Computed values

| compound | symmetry | system | functional | work function φ [eV] |
|---|---|---|---|---|
| TaV(010) surface | Cmmm, no. 65 | - | r2SCAN+rVV10 | 4.69 |
| CsCl-type HfPt(100) surface | - | - | r²SCAN | 4.53 |
| FeB-type YPt(001) surface | - | - | r2SCAN+rVV10 | 3.27 |
| BaNi2P2 | I4/mmm | (101) surface, no spin | GGA-PBE | 4.14 |
| SmPtGe(100) surface | Pnma, no. 62 | - | r²SCAN | 2.40 |
| SrCu4As2(10-14) surface | R-3m, no. 166 | - | GGA-PBE | 3.80 |
| LaPd2Ge | Pnma | (101) surface | r2SCAN+rVV10 | 2.99 |
| Ca2PdPt | Fm-3m | (110) surface | r²SCAN | 3.13 |
| Ni3Sb2Se2(101) surface | C2/m, no. 12 | no spin | r²SCAN | 4.74 |
| alpha-Ta2C(01-11) surface | P-3m1, no. 164 | - | r2SCAN+rVV10 | 4.55 |
| LaAlGe(110) surface | I4_1md, no. 109 | - | r²SCAN | 3.50 |
| HfBe2(10-11) surface | P6/mmm, no. 191 | - | r²SCAN | 3.91 |
| Ca3Cu2Si2(001) surface | Immm, no. 71 | - | r²SCAN | 2.96 |
| CrB-type VB | Cmcm | (010) surface | r2SCAN+rVV10 | 3.97 |
| L10 PdHg(110) surface | - | - | r²SCAN | 4.40 |
| La2AlGe(001) surface | Pmmn, no. 59 | - | GGA-PBE | 2.21 |
| Sr2PdAs2 | Immm | (100) surface | r²SCAN | 1.97 |
| MoAl12 | Im-3 | (100) surface | r²SCAN | 4.11 |
| Ca2Ir(110) surface | I4/mcm, no. 140 | - | GGA-PBE | 2.56 |
| BaTh2Si6 | P6/mmm | (10-13) surface | r2SCAN+rVV10 | 3.69 |
| Nb3Sn7(001) surface | P-1, no. 2 | - | r2SCAN+rVV10 | 4.86 |
| LaAgSi(110) surface | I4_1md, no. 109 | - | r2SCAN+rVV10 | 3.58 |
| Ba2Sc3Rh9(001) surface | Immm, no. 71 | - | r²SCAN | 1.84 |
| SrIr2Ge2(001) surface | I4/mmm, no. 139 | - | r²SCAN | 1.65 |